First-principles data

We ran transition-state theory on optB88-vdW//r2SCAN+rVV10 on bis(ethylcyclopentadienyl)ruthenium adsorbed on a full inhibitor layer of 1-hexyne (bound by BuCCH → C6H9* + ½ H2; 5.6 per nm²), less one molecule per cell, on clean (100) surface of TiN (in-plane cell area 1.78 nm², pressure of the gas 10 Pa) (remark: not checked against measurements; its electronic state is in doubt; with estimated vibrations) and found that its lg θeq for molecular adsorption at 250 °C, with no reactions considered is -6.6.

We ran PBE0-D3(BJ)//ωB97X-D3(BJ) on the reactant-side complex (gas-phase insertion, TaBr5 + SiH2 → Ta(SiH2Br)Br4) (S = 0) (remark: not checked against measurements) and found that its enthalpy relative to the separated reactants at 298 K is -133.0 kJ/mol.

When an H atom (neighbours Ga at 1.57 Å (which has 3 O), Ga at 1.76 Å (4 O); nearest O at 2.29 and 2.52 Å) at an O vacancy holding one H (charge 0; as H on metal; the missing O was bonded to 3 Ga; nearest metals Ga at 1.7 Å, Ga at 1.8 Å, Ga at 2.2 Å, Ga at 3.4 Å and Ga at 3.5 Å) in non-crystalline In-Ga oxide of metal composition In:Ga = 1:5 is calculated with r²SCAN (remark: not checked against measurements; a learned potential made the glass; it may ionize in a larger cell; this form is never the stable one in HSE06), the ¹H isotropic hyperfine coupling constant is 15.2 MHz, the principal value of A(¹H) with the smallest magnitude is 13.8 MHz, the principal ¹H hyperfine coupling constant of intermediate magnitude is 14.0 MHz and the principal hyperfine parameter Aii of ¹H (largest in magnitude) is 17.8 MHz.

When a Ga_i center in zincblende GaP (charge +1, atom: P with 5 Ga at 2.37 to 2.75 Å, 2.8 Å from the defect) is calculated with r²SCAN, the ground-state q_Bader(P) is -0.81 e and the defect-induced change in the Bader charge on phosphorus is -0.01 e.